When GaNbF8 (gallium niobium fluoride) (Cmmm) is calculated with r2SCAN+D3(BJ), the 50th-percentile optical transition energy is 10.75 eV.

We ran SCAN+rVV10 on FeCo4Pd intermetallic (P3m1) and found that its mean density of states in a window of roughly ±0.2 eV centred on E_F is 0.669 states/eV per atom, its spin polarization near the Fermi level is -58.74 % and its largest on-site spin moment is 2.867 Bohr magnetons.

We ran r2SCAN+rVV10 on MgInSnSb (magnesium indium tin antimonide) (P4mm) (remark: doubtful) and found that its mean density of states in a window of roughly ±0.2 eV centred on E_F is 0.365 states/eV per atom and its mean Fermi velocity ⟨v_F⟩ is 10.10 10⁵ m/s.

When SnCdTeSe (P4/mmm) (at 3 GPa) is calculated with LAK, the mean density of states in a window of roughly ±0.2 eV centred on E_F is 0.145 states/eV per atom.

When Ba4AgYO6 (barium silver yttrium oxide) (Cmcm) (under 20 GPa pressure) is calculated with DFT-PBEsol, the volume per atom is 15 Å³/atom.

When Ba2HfTaO6 (barium hafnium tantalum oxide) (P4/mmm) is calculated with DFT-PBEsol (remark: without LO-TO splitting), the highest optical phonon frequency at Γ is 741 cm⁻¹.

When S2SeTe2Zn5 (C2/m) is calculated with DFT-PBEsol, the E_form is -0.3 eV/atom.

We ran DFT-r2SCAN on CuAl2O4 (Fd-3m) (+1% uniaxial strain along [001]) and found that its calculated band-gap energy is 0.0 eV.